{"formula": "a-HfO2/a-InGaZnO4 stack", "case": "Ga atom (bonded to 3 O at 1.80 to 1.82 Å and 1 F at 1.88 Å; bonded to the added F; 3.3 Å into the amorphous InGaZnO4 from the interface) at an O vacancy with added F (charge +1; 2.6 Å into the amorphous InGaZnO4 from the interface) in a stack", "xc": "PBEsol ΔSCF on HSE06 geometries", "remark": "atoms' shifts narrowly missed their lab check; one small model of the interface; includes a wider rearrangement of the stack", "core-level Ga 2p binding-energy shift (relative to the same atom without the defect) [eV]": 0.71, "initial-state part of the Ga 2p shift (relative to the same atom without the defect) [eV]": 0.60, "final-state (screening) part of the Ga 2p shift (relative to the same atom without the defect) [eV]": 0.11}
{"formula": "SiF4* → SiF3* + F* on Ru(0001)", "xc": "harmonic transition-state theory on RPBE//rev-vdW-DF2", "remark": "DFT didn't follow the whole path; the reactant is unbound in this method, so this means little", "log10 of the forward rate constant in s⁻¹ (200 °C)": 1.4, "log10 of the forward rate constant in s⁻¹ (300 °C)": 3.2, "log10 of the forward rate constant in s⁻¹ (400 °C)": 4.5}
{"formula": "bare (010) surface of β-Ga2O3", "case": "top Ga atom (originally bonded to 3 O) carrying 2 OCH3 (the surface has 2 H on its O atoms), 1.37 nm² cell", "xc": "r2SCAN+rVV10", "remark": "the surface is metastable, as it has a lower form", "Bader charge of the Ga atom [e]": 1.96, "total Bader charge of the ligands [e]": -1.29, "outward displacement of the Ga atom [Å]": 0.28, "length of the Ga atom's shortest bond to the surface [Å]": 1.82, "number of the Ga atom's remaining bonds to the surface": 2}
{"formula": "wurtzite ZnO", "sg": "P63mc", "case": "C on Zn's site, charge +2, C relaxed off the site, no free-carrier scattering, 1e20 defects/cm³, 300 K, relaxation-time approximation", "xc": "PBEsol (partly with r2SCAN force constants) + T-matrix and Boltzmann transport", "remark": "the same calculation in r2SCAN missed its lab check on dopants that give free carriers; the defect's scattering is probably a little low; rough, as an atom is too loosely held to be harmonic", "phonon frequency (below which 50% of the heat is carried) [THz]": 2.6, "phonon mean free path (below which 50% of the heat is carried) [nm]": 16}
{"formula": "selenium–molybdenum neutral-atom pair in isolation", "case": "lowest electronic state found, head-on collision, by centre-of-mass energy", "xc": "scalar-relativistic MP2", "remark": "not checked against measurements; less sure, as one determinant describes the pair poorly", "distance of closest approach (at 100 eV) [Å]": 1.119}
{"formula": "wurtzite GaN with B on 4.17% of the cation sites", "case": "(0001) film at -1% biaxial strain, one quasi-random Ga46B2N48 cell, lowest unconstrained path found for polarization reversal in 48 formula units", "xc": "r2SCAN+rVV10", "remark": "not checked against measurements", "switching barrier [meV per formula unit]": 121.1}
{"formula": "pristine β-Si3N4(0001)", "case": "surface Si atom (bonded to 3 N, and to C of the adsorbate; 0.2 Å below the adsorbate-free surface's top heavy atom; Si-N 1.62 to 1.88 Å, Si-adsorbate C 1.92 Å) beside reacted SiMe3(NMe2) (split into C4H11NSi (on N and Si), H (on N) and CH3 (on Si)), coverage 0.67 per nm²", "xc": "r2SCAN on r2SCAN+rVV10 geometries", "remark": "the surface is metastable, as it has a lower form; other products may be lower", "Bader charge of Si (ground state) [e]": 2.96, "Bader charge of Si (with the core hole, counting its charge) [e]": 2.58}
{"formula": "ZB gallium arsenide", "case": "Li interstitial (Li_{i}), charge +1, no free-carrier scattering, 1e20 defects/cm³", "xc": "HSE06 (partly with r2SCAN force constants) + T-matrix and Boltzmann transport", "remark": "the same calculation in r2SCAN missed its lab check on dopants that give free carriers; the defect's scattering is probably a little low", "mean phonon-defect scattering rate (0.5 THz) [ns⁻¹]": 0.0020, "mean phonon-defect scattering rate (1 THz) [ns⁻¹]": 0.049, "mean phonon-defect scattering rate (1.5 THz) [ns⁻¹]": 0.48, "mean phonon-defect scattering rate (2 THz) [ns⁻¹]": 6.0, "mean phonon-defect scattering rate (3 THz) [ns⁻¹]": 29, "mean phonon-defect scattering rate (4 THz) [ns⁻¹]": 4.4}
{"formula": "surface reaction MoCl5(ads) + H(ads) → MoCl4(ads) + HCl(ads) on Mo/N-terminated β-Mo2N(001)", "xc": "harmonic transition-state theory on optB88-vdW//rev-vdW-DF2", "remark": "the same calculation in rev-vdW-DF2 missed its lab check on barriers; only an estimate, as no saddle converged; further bonds break past the saddle", "log10 of the forward rate constant in s⁻¹ (200 °C, per site at unit coverages)": -3.6, "log10 of the forward rate constant in s⁻¹ (300 °C, per site at unit coverages)": -0.4, "log10 of the forward rate constant in s⁻¹ (400 °C, per site at unit coverages)": 1.9, "log10 of the backward rate constant in s⁻¹ (300 °C, per site at unit coverages)": 5.9}
{"formula": "2×1-reconstructed (100) face of silicon with each row consisting of identically oriented NH2–Si–Si–H dimers", "case": "band of the Si-N stretch of NH2 bonded to Si (mixed with the motion of the slab's own bonds; 4 modes per cell), 1.2 nm² cell", "xc": "PBEsol", "harmonic wavenumber (intensity-weighted mean) [cm-1]": 801}
{"formula": "single Pt atom on a freestanding h-BN monolayer with a tetravacancy made by removing one boron atom and its three nearest neighbours", "xc": "RPBE on r2SCAN+rVV10 geometries", "remark": "the same calculation in r2SCAN+rVV10 missed its lab check", "binding energy (at its deepest site, against the free atom, positive if bound) [eV]": 4.90, "energy relative to an adatom on the pristine sheet (at its deepest site) [eV]": -3.87}
{"formula": "H-covered Si(001)-2×1", "case": "reaction GeCl2(g) + H* → GeHCl2* (insertion in a surface bond) at a surface Ge atom next to Si, 2.36 nm² cell", "xc": "r2SCAN+rVV10", "remark": "not checked against measurements", "activation barrier (from the adsorbed state) [eV]": 1.18, "transition-state energy (relative to the separated reactants) [eV]": 0.52, "reverse barrier [eV]": 1.66, "overall barrier (largest rise from any state to a later one) [eV]": 1.18}
{"formula": "antipolar orthorhombic Pbca ZrO2 with a tellurium cation fraction of 6.25%", "case": "stress-free, one quasi-random Zr30Te2O64 cell", "xc": "r2SCAN+rVV10", "remark": "not checked against measurements", "shortest edge of the pseudocubic cell [Å]": 5.052, "middle edge of the pseudocubic cell [Å]": 5.104, "longest edge of the pseudocubic cell [Å]": 5.276}
{"formula": "OH-terminated amorphous SiO2 (4.1 OH/nm²)", "case": "reaction O-H* + (O)2Hf(C5H5)(NMe2)* → (O)3Hf(C5H5)* + HNMe2 (later ligand exchange; following O-H* + HfCp(NMe2)3 → O-Hf(C5H5)(NMe2)2* + HNMe2 and then O-H* + O-Hf(C5H5)(NMe2)2* → (O)2Hf(C5H5)(NMe2)* + HNMe2; the grafted Hf is bonded to two O of the surface), 1.45 nm² cell", "xc": "transition-state theory on RPBE//r2SCAN+rVV10", "remark": "r2SCAN+rVV10 missed its lab check on barriers; a lower path may exist; may be largely strain; one patch of a glass that a learned potential made", "log10 of the rate constant of crossing the barrier in s⁻¹ (100 °C)": -35.7, "log10 of the rate constant of crossing the barrier in s⁻¹ (200 °C)": -25.8, "log10 of the rate constant of crossing the barrier in s⁻¹ (300 °C)": -19.3, "log10 of the rate constant of crossing the barrier in s⁻¹ (400 °C)": -14.7}
{"formula": "alpha-aluminum oxide", "sg": "R-3c", "case": "vacancy–Cl defect pair (v_{Al}–Cl_{O}), charge -1, spin 1/2, about C1 symmetry, nucleus: Al with 6 O at 1.82 to 2.00 Å, 1.88 Å from the atom with the most spin", "xc": "r2SCAN on HSE06 geometries", "quadrupole coupling eQVzz/h of ²⁷Al [MHz]": -2.30, "net spin on the atom (in its Voronoi cell) [electrons]": -0.004}
{"formula": "interstitial F in a stack of monoclinic HfO2(010) between TiN(001) electrodes", "case": "2.3 Å inside the electrode from interface 1, 9.4×10¹³ per cm²", "xc": "HSE06", "remark": "one site in one model; the defect moves or rebonds away from this site; only its sign was checked against measurements", "shift of the electron barrier (positive if the effective work function rises) [eV]": 0.00}